Simulation summary

triclinic CsNaSiS3 (space group #2) was studied in r²SCAN+rVV10, where its average electron effective mass equals 2.10 mₑ.

Within r²SCAN+rVV10, MFM-300(V(IV)) (C16H6O10V2) is found to have a magnetic moment on the vanadium atom of 0.79 μB.

Within r²SCAN, monoclinic Ta4Nb5Pt2 (space group #12) is found to have a Ta 5d PDOS per atom integrated over occupied states of 4.0, a centre of gravity of the occupied Ta 5d states with respect to the Fermi energy of -2.06 eV, a Nb 4d PDOS per atom integrated over occupied states of 4.3, a centre of gravity of the occupied Nb 4d states with respect to the Fermi energy of -2.13 eV, a Pt 5d PDOS per atom integrated over occupied states of 8.8 and a centre of gravity of the occupied Pt 5d states with respect to the Fermi energy of -4.31 eV.

Within r²SCAN, tetragonal MgZr2Pt2 (space group #127) is found to have a worst-axis ρ_0λ of 20.8 ×10⁻¹⁶ Ω m².

triclinic FeAl2SnO6 (space group #1) was studied in HSE06, where its calculated E_g equals 2.04 eV.

hexagonal NbRuGa (space group #189) was studied in r²SCAN, where its unscreened plasma energy of the conduction electrons equals 2.32 eV, its minimum unscreened ħω_p over polarizations equals 2.18 eV, its lowest plasmon energy ħω_pl equals 20.36 eV, its solar energy absorption of an opaque layer equals 43 %, its VLT (10 nm film) equals 11 % and its width of the photon-energy range with hyperbolic dispersion equals 0.00 eV.

Within r²SCAN, tetragonal HfTiRh4Zn2 (space group #123) is found to have a density of electronic states at ε_F of 0.14 per eV per atom.

rhombohedral Hf2Ti2Nb3 (space group #166) was studied in r²SCAN, where its crystal density equals 9.09 g cm⁻³.

Within r²SCAN, Y3PtIn3Ge2 (space group P-62m) is found to have an unscreened plasma energy of the conduction electrons of 3.37 eV, a minimum unscreened ħω_p over polarizations of 3.04 eV, a lowest plasmon energy ħω_pl of 13.76 eV, a solar energy absorption of an opaque layer of 48 %, a VLT (10 nm film) of 19 % and a width of the photon-energy range with hyperbolic dispersion of 0.00 eV.

hexagonal KSc2InS4 (space group #187) was studied in r²SCAN, where its calculated E_g equals 1.40 eV.

Within r²SCAN+rVV10, monoclinic RbIn5I6 (space group #12) is found to have an average net Bader charge per Rb atom of 0.81 e, an average net Bader charge per In atom of 0.63 e and an average net Bader charge per I atom of -0.66 e.

BaMg2Ge2 (space group P4/nmm) was studied in r²SCAN, where its average Bader volume of Ba equals 28.2 Å3, its average Bader volume of Mg equals 7.5 Å3 and its average Bader volume of Ge equals 40.3 Å3.

monoclinic Ni5Si3 (space group #15) was studied in r²SCAN, where its crystal density equals 7.02 g cm⁻³.

Within r²SCAN shifted to the HSE06 gap + SOC, orthorhombic K2PbBr4 (space group #65) is found to have a direct absorption edge (α = 1 μm⁻¹) of 3.82 eV, a calculated blueshift of the absorption onset from the bandgap of 0.26 eV, a direct absorption edge (α = 10 μm⁻¹) of 3.85 eV, a direct optical absorption coefficient α at λ = 589 nm of 0.00 per μm and a limiting efficiency of a 0.5-micrometre-thick solar cell based on the direct absorption spectrum of 0.2 %.

orthorhombic ErWC2 (space group #62) was studied in r²SCAN, where its Im ε_inter at ħω = 0.5 eV equals 52, its Im ε_inter at ħω = 0.75 eV equals 37, its Im ε_inter at ħω = 1 eV equals 23, its Im ε_inter at ħω = 1.25 eV equals 14, its Im ε_inter at ħω = 1.5 eV equals 12 and its Im ε_inter at ħω = 2 eV equals 19.

tetragonal CaRh4As3 (space group #123) was studied in r²SCAN, where its intraband plasma frequency equals 3.07 eV, its r.m.s. Fermi speed equals 3.82 ×10⁵ m/s, its resistivity–mean free path product (ρλ) equals 22.7 ×10⁻¹⁶ Ω m², its minimum plasma frequency equals 2.84 eV, its ω_p,max equals 3.18 eV and its electrical resistivity times electron mean free path (ρ·λ) for transport along the best axis equals 20.7 ×10⁻¹⁶ Ω m².

Within r²SCAN+U+rVV10, monoclinic FrV2Cl8 (space group #12) is found to have an average Bader volume of Fr of 43.0 Å3, an average Bader volume of V of 10.2 Å3 and an average Bader volume of Cl of 33.8 Å3.

Within r²SCAN, Mn2Pd3 (space group I4/mmm) is found to have an Im ε_inter at ħω = 3 eV of 15 and an Im ε_inter at ħω = 5 eV of 5.3.

Within r²SCAN, monoclinic AgBi2TeO8 (space group #12) is found to have an Im ε_inter at ħω = 3 eV of 2.8 and an Im ε_inter at ħω = 5 eV of 3.0.

Within r²SCAN, rhombohedral AuIn2S (space group #166) is found to have a centre of gravity of the occupied S 3p states with respect to the Fermi energy of -3.87 eV.

monoclinic RbZnInI4 (space group #11) was studied in r²SCAN+rVV10, where its calculated SOC-corrected minimum direct gap equals 3.02 eV.

monoclinic NaAg2InF6 (space group #14) was studied in r²SCAN, where its NN In–F separation equals 2.08 Å, its NN Na–F separation equals 2.24 Å and its NN Ag–F separation equals 2.41 Å.

Within r²SCAN, cubic HfV4W (space group #216) is found to have a saturation magnetic polarisation J_s of 0.038 T and a spin polarization at the Fermi level of -18 %.

Within r²SCAN, cubic ScCoPdIn (space group #216) is found to have a logarithmic volume derivative of the magnetic moment of 0.75 and a bulk modulus of 121 GPa.

monoclinic K4Os2O9 (space group #5) was studied in r²SCAN, where its total magnetic moment per atom equals 0.00 Bohr magnetons per atom.

Within r²SCAN+rVV10, monoclinic CsTl2SF (space group #11) is found to have a volume of 30.1 Å^3/atom.

rhombohedral BiGaO3 (space group #148) was studied in r²SCAN+rVV10, where its calculated E_g equals 3.37 eV.

Within r²SCAN+U shifted to the HSE06 gap, triclinic Cs4Co3F10 (space group #2) is found to have a direct absorption edge (α = 1 μm⁻¹) of 5.38 eV, a calculated blueshift of the absorption onset from the bandgap of 0.62 eV, a direct absorption edge (α = 10 μm⁻¹) of 7.52 eV, a direct optical absorption coefficient α at λ = 589 nm of 0.00 per μm and a limiting efficiency of a 0.5-micrometre-thick solar cell based on the direct absorption spectrum of 0.0 %.

Pa2BrCl8 (space group C2/m) was studied in r²SCAN+rVV10, where its VB effective density of states at 300 K equals 8.7e+20 per cm³, its valence-band separation E_v1 − E_v2 within the VBM spin channel equals 2.42 eV and its depth of the opposite-spin valence-band top below the VBM equals 2.47 eV.

triclinic C6H18AsO6P3S6 (space group #2) was studied in r²SCAN+rVV10, where its calculated direct gap E_g^dir equals 3.58 eV.

Y5Sn3Se (space group P63/mcm) was studied in r²SCAN, where its average net Bader charge per Y atom equals 1.57 e, its average net Bader charge per Sn atom equals -2.12 e and its average net Bader charge per Se atom equals -1.49 e.

monoclinic La11Fe4Ge6 (space group #12) was studied in r²SCAN, where its average Bader volume of La equals 26.1 Å3, its average Bader volume of Fe equals 20.1 Å3 and its average Bader volume of Ge equals 33.3 Å3.